Within GGA-PBE, TaSeS in R3m is found to have a heat of formation of -0.9 eV atom⁻¹.
SrSmO(BO3) in P-6m2 was studied in r²SCAN, where its heat of formation equals -3.3 eV atom⁻¹.
La3Ni4As4O2 in I4/mmm was studied in r²SCAN, where its heat of formation equals -1.6 eV atom⁻¹.
Within GGA-PBEsol, Mg2ZnIn in P4/mmm is found to have a heat of formation of -0.1 eV atom⁻¹.
Within r2SCAN+rVV10, Sr4SiI4 in C2/m (spin polarization neglected) is found to have a heat of formation of -1.5 eV atom⁻¹.
Within r²SCAN, Ni2GaAl2Si in I-42d is found to have a heat of formation of -0.5 eV atom⁻¹.
Ag2ZnSiS4 in Pc was studied in r²SCAN, where its heat of formation equals -0.6 eV atom⁻¹.
Li3Ag3H2 in R-3m was studied in vdW-DF3-opt2, where its heat of formation equals -0.3 eV atom⁻¹.
Within GGA-PBEsol, La2Pt in Pnma is found to have a heat of formation of -0.8 eV atom⁻¹.
BaAgCoF6 in F-43m was studied in r2SCAN+U, where its heat of formation equals -2.6 eV atom⁻¹.
manganese(III) oxyhydroxide in Cm was studied in r²SCAN, where its heat of formation equals -1.7 eV atom⁻¹. When MnO(OH) (monoclinic, P21/c) is measured, the formation enthalpy is -577 kJ/mol, or -1.5 eV/atom (298 K).
LiCa3NbN4 in P-1 was studied in r²SCAN, where its heat of formation equals -1.2 eV atom⁻¹.